ScNbF8 (Amm2) / SevenNet-0 (machine-learned potential) / atomic volume 13.1 Å3/atom